Calculated properties

Compound, Space group, System, Functional, Remark, Result
NaVO3, R3c, -, a fit to the RPA's screening (on r²SCAN's bands), -, screening wavenumber 1.37 Å⁻¹
Co3 Ga4 Ir1, #229, -, GGA-PBEsol, the magnetic order is undecided, "largest local moment 0.18 μ_B; saturation magnetisation μ_0M_s 0.06 T; magnitude of the spin polarisation P at the Fermi energy 28 %; lowest energy among non-FM spin configurations, referenced to FM 0.0 meV per magnetic atom"
Ca2 Cu1 H6 Ni1, #225, spin-orbit: if heavy, r²SCAN, -, "300 K resistivity of 8-nm-wide square nanowires from r2SCAN, corrected for spin-orbit interaction where applicable 14.5 μΩ·cm"
Se3 Si1 Y4, #166, (011̄5) surface, GGA-PBEsol, -, E_surf 0.9 J m⁻²